With PET-OMat-S (machine-learned potential), we obtain for IrCo2Si6 (space group Immm) a cell volume per atom of 13.8 Å³ per atom.